HSE predicts that CuBi in Pmma (r2SCAN structure, axes b < a < c) (remark: without dispersion, so weakly bound layers or chains may lie too far apart) has a specific Sharvin conductance, (001) plane of 0.123 ×10¹⁵ S/m², a specific Sharvin conductance, (100) plane of 0.528 ×10¹⁵ S/m², a specific Sharvin conductance, (010) plane of 0.434 ×10¹⁵ S/m², a specific Sharvin conductance, (110) plane of 0.470 ×10¹⁵ S/m², a specific Sharvin conductance, (101) plane of 0.459 ×10¹⁵ S/m² and a specific Sharvin conductance, (011) plane of 0.398 ×10¹⁵ S/m².
LAK gives L12 Al3Zr in Pm-3m (r2SCAN structure) a specific Sharvin conductance, (001) plane of 0.767 ×10¹⁵ S/m², a specific Sharvin conductance, (110) plane of 0.764 ×10¹⁵ S/m² and a specific Sharvin conductance, (111) plane of 0.756 ×10¹⁵ S/m².
r²SCAN gives D0a Cu<sub>3</sub>Ti (at the r2SCAN equilibrium geometry, lattice constants ordered a < c < b) a specific Sharvin conductance, (001) plane of 0.480 ×10¹⁵ S/m², a specific Sharvin conductance, (100) plane of 0.543 ×10¹⁵ S/m², a specific Sharvin conductance, (010) plane of 0.853 ×10¹⁵ S/m², a specific Sharvin conductance, (110) plane of 0.655 ×10¹⁵ S/m², a specific Sharvin conductance, (101) plane of 0.538 ×10¹⁵ S/m² and a specific Sharvin conductance, (011) plane of 0.670 ×10¹⁵ S/m².
RPBE gives BTi in Pnma (remark: not checked against measurements) a specific Sharvin conductance, (001) plane of 0.550 ×10¹⁵ S/m², a specific Sharvin conductance, (100) plane of 0.510 ×10¹⁵ S/m², a specific Sharvin conductance, (010) plane of 1.01 ×10¹⁵ S/m², a specific Sharvin conductance, (110) plane of 0.926 ×10¹⁵ S/m², a specific Sharvin conductance, (101) plane of 0.527 ×10¹⁵ S/m² and a specific Sharvin conductance, (011) plane of 0.882 ×10¹⁵ S/m².
GGA-PBEsol gives β1-PdZn (structure optimized with r2SCAN) a specific Sharvin conductance, (001) plane of 0.925 ×10¹⁵ S/m², a specific Sharvin conductance, (100) plane of 0.623 ×10¹⁵ S/m², a specific Sharvin conductance, (110) plane of 0.533 ×10¹⁵ S/m², a specific Sharvin conductance, (101) plane of 0.698 ×10¹⁵ S/m² and a specific Sharvin conductance, (111) plane of 0.660 ×10¹⁵ S/m².
GGA-PBEsol predicts that GaPtZr in P-62c (structure optimized with r2SCAN) has a specific Sharvin conductance, (0001) plane of 0.339 ×10¹⁵ S/m², a specific Sharvin conductance, (10-10) plane of 0.122 ×10¹⁵ S/m², a specific Sharvin conductance, (11-20) plane of 0.126 ×10¹⁵ S/m² and a specific Sharvin conductance, (10-11) plane of 0.234 ×10¹⁵ S/m².
r²SCAN gives LaP<sub>2</sub>Ru<sub>2</sub> in I4/mmm (structure optimized with r2SCAN) a specific Sharvin conductance, (001) plane of 0.669 ×10¹⁵ S/m², a specific Sharvin conductance, (100) plane of 0.440 ×10¹⁵ S/m², a specific Sharvin conductance, (110) plane of 0.432 ×10¹⁵ S/m², a specific Sharvin conductance, (101) plane of 0.503 ×10¹⁵ S/m² and a specific Sharvin conductance, (111) plane of 0.470 ×10¹⁵ S/m².
r²SCAN predicts that CsCl-type RuSi (remark: not checked against measurements) has a specific Sharvin conductance, (001) plane of 0.427 ×10¹⁵ S/m², a specific Sharvin conductance, (110) plane of 0.424 ×10¹⁵ S/m², a specific Sharvin conductance, (111) plane of 0.429 ×10¹⁵ S/m² and an average Sharvin conductance per unit area over all plane orientations of 0.426 ×10¹⁵ S/m².
r²SCAN gives B<sub>2</sub>LuOs<sub>3</sub> in P6/mmm (structure optimized with r2SCAN) a specific Sharvin conductance, (0001) plane of 0.708 ×10¹⁵ S/m², a specific Sharvin conductance, (10-10) plane of 0.540 ×10¹⁵ S/m², a specific Sharvin conductance, (11-20) plane of 0.540 ×10¹⁵ S/m² and a specific Sharvin conductance, (10-11) plane of 0.669 ×10¹⁵ S/m².
GGA-PBEsol predicts that LiIrAl2 in Fm-3m (remark: not checked against measurements) has a specific Sharvin conductance, (001) plane of 0.899 ×10¹⁵ S/m², a specific Sharvin conductance, (110) plane of 0.887 ×10¹⁵ S/m², a specific Sharvin conductance, (111) plane of 0.873 ×10¹⁵ S/m² and an average Sharvin conductance per unit area over all plane orientations of 0.891 ×10¹⁵ S/m².
r²SCAN predicts that PdSn<sub>3</sub> in Cmce (crystal structure from r²SCAN, cell edges b, c, a in order of increasing length) has a specific Sharvin conductance, (001) plane of 0.366 ×10¹⁵ S/m², a specific Sharvin conductance, (100) plane of 0.387 ×10¹⁵ S/m², a specific Sharvin conductance, (010) plane of 0.393 ×10¹⁵ S/m², a specific Sharvin conductance, (110) plane of 0.414 ×10¹⁵ S/m², a specific Sharvin conductance, (101) plane of 0.388 ×10¹⁵ S/m² and a specific Sharvin conductance, (011) plane of 0.382 ×10¹⁵ S/m².
HSE predicts that skutterudite Ru<sub>4</sub>Sb<sub>12</sub>Sr (structure optimized with r2SCAN) has a specific Sharvin conductance, (001) plane of 0.113 ×10¹⁵ S/m², a specific Sharvin conductance, (110) plane of 0.117 ×10¹⁵ S/m² and a specific Sharvin conductance, (111) plane of 0.118 ×10¹⁵ S/m².